Computed values

Q: What does r2SCAN give for HfO$_2$ in the tetragonal P42/nmc phase with 12.5% scandium and 12.5% niobium substitution on the cation sublattice (zero stress, one Hf$_{24}$Sc$_4$Nb$_4$O$_{64}$ special quasirandom structure (SQS)) (remark: not checked against measurements)?
A: The shortest edge of the pseudocubic cell is 5.052 Å, the middle edge of the pseudocubic cell is 5.056 Å and the longest edge of the pseudocubic cell is 5.211 Å.

Task: estimate the r2SCAN+rVV10 result for polar orthorhombic (Pca21) Hf$_{0.5}$Zr$_{0.5}$O$_2$ with Sc on 6.25% of the cation sites and compensating vacancies on 1.56% of the O sites (ε$_{xx}$ = ε$_{yy}$ = +1% referred to the polar phase's (111) plane, this phase's own lowest-energy orientation, one SQS realization, Hf$_{15}$Zr$_{15}$Sc$_2$O$_{63}$) (remark: not checked against measurements).
Answer: shortest edge of the pseudocubic cell 5.056 Å, middle edge of the pseudocubic cell 5.097 Å and longest edge of the pseudocubic cell 5.260 Å

Q: What does PBEsol give for monoclinic (P21/c) ZrO2 with Gd on 6.25% of the cation sites and compensating vacancies on 1.56% of the O sites (clamped to the polar phase's (001) plane at -3% biaxial strain, in its own lowest orientation, one quasi-random Zr30Gd2O63 cell) (remark: not checked against measurements; the monoclinic phase is strongly distorted)?
A: The shortest edge of the pseudocubic cell is 4.924 Å, the middle edge of the pseudocubic cell is 5.104 Å and the longest edge of the pseudocubic cell is 5.475 Å.

Q: What does r2SCAN+rVV10 give for Ga-doped tetragonal (P42/nmc) Hf$_{0.5}$Zr$_{0.5}$O$_2$ with Ga on 6.25% of cation sites and compensating vacancies on 1.56% of O sites (ε$_{xx}$ = ε$_{yy}$ = +1% referred to the polar phase's (001) plane, this phase's own lowest-energy orientation, one SQS realization, Hf$_{15}$Zr$_{15}$Ga$_2$O$_{63}$) (remark: not checked against measurements; the tetragonal cell is distorted, and is tetragonal only on average; the atoms moved further after the cell was relaxed, which leaves some stress)?
A: The shortest edge of the pseudocubic cell is 5.042 Å, the middle edge of the pseudocubic cell is 5.077 Å and the longest edge of the pseudocubic cell is 5.296 Å.